Simulation summary

According to r2SCAN with spin–orbit coupling, C12H6N4 (space group C2/c, #15) has a SOC-induced valence-band spin splitting of 0.00 meV, a k-linear spin-splitting coefficient of the valence band of 0.00 eV Å, a spin splitting of the conduction band of 0.00 meV and a conduction-band spin-splitting coefficient α of 0.00 eV Å.
At the r2SCAN with spin–orbit coupling level, Sr4AsNTe (space group Cmcm, #63) shows a SOC-induced valence-band spin splitting of 0.00 meV, a k-linear spin-splitting coefficient of the valence band of 0.00 eV Å, a spin splitting of the conduction band of 0.00 meV and a conduction-band spin-splitting coefficient α of 0.00 eV Å.
At the r2SCAN with spin–orbit coupling level, Y3BaF11 (space group Pmma, #51) shows a SOC-induced valence-band spin splitting of 0.00 meV, a k-linear spin-splitting coefficient of the valence band of 0.00 eV Å, a spin splitting of the conduction band of 0.00 meV and a conduction-band spin-splitting coefficient α of 0.00 eV Å.
At the r2SCAN with spin–orbit coupling level, Tl3ScSb2Se6 (space group C2/m) shows a SOC-induced valence-band spin splitting of 0.00 meV, a k-linear spin-splitting coefficient of the valence band of 0.00 eV Å, a spin splitting of the conduction band of 0.00 meV and a conduction-band spin-splitting coefficient α of 0.00 eV Å.